Computed values

crystal & space group & case & method & remark & ionization potential [eV] \\
\hline
Li$_{4}$BaBi$_{2}$ & R$\bar{3}$m & (10$\bar{1}$0) face, 7.0-Å-thick slab & LDA & doubtful: the cells may differ in a second way, such as a distortion that only some of them made, so their differences needn't come from the stated change & 3.20 \\